SnMoS4 (Cm)
functional: rVV10
shortest distance from Mo to its first shell of neighbours: 2.381 Å
longest distance from Mo to its first shell of neighbours: 2.508 Å